First-principles data

At the r²SCAN+D3(BJ) level, a neutral S vacancy (site 2 of 3) in Hf3TiS8 (space group #10) (pure-element reservoirs, 24-atom supercell) shows an energy of formation of 3.19 eV.

At the DFT (PBEsol) level, Ti2Ni2GeSi (space group #31) shows a density of states within about 0.4 eV of the Fermi energy of 0.509 states/eV per atom.

At the SevenNet-0 (machine-learned potential) level, a (11-20)-oriented In2Ga2AlAs5 surface (space group #160) (t_film = 4.1 Å) shows a surface energy of 0.37 J/m2.

According to PET-OMat-S (machine-learned potential), CoAsP (space group #4) has a Hill-averaged shear modulus G_H of 95.11 GPa and a modulus of elasticity (Hill average) of 235.1 GPa.

At the DFT (PBE) level, TaNbAsP (space group #8) (with -0.75% equibiaxial strain parallel to (010) in the ordered crystal's frame) shows a length of lattice vector a of 11.99 Å, a b-axis lattice constant of 3.449 Å and a unit cell dimension c of 6.714 Å.

According to DFT (PBE), LiCuS (space group #194) has an average volume per atom of 15.2 Å^3/atom.

At the DFT (PBEsol) level, MnNiTi2O6 (space group #146) (remark: not the ground state) shows a highest spin magnetic moment among all atomic sites of 4.237 μB.

According to DFT (PBEsol), a (11-20)-oriented Ga4P2AsSb surface (space group #160) (t_film = 4.0 Å) has a CBM depth below vacuum of 3.74 eV.

At the MACE-MPA-0 (machine-learned potential) level, CoNi2Si6 (space group #139) shows a formation energy of -0.42 eV per atom.

According to DFT (PBE), the neutral vacancy in magnesium (space group #225) (27-atom host supercell) has a density of states within about 0.4 eV of the Fermi energy of 0.497 states/eV per atom.

At the DFT (PBE) level, a (101)-oriented CuAl2-type chromium diantimonide surface (space group #140) (t_film = 4.3 Å) shows a surface energy of 0.40 J/m2.

According to DFT (PBE), a (001)-oriented rock-salt hafnium nitride surface (t_film = 11.3 Å) has a density of states within about 0.2 eV of the Fermi energy of 0.319 states/eV per atom.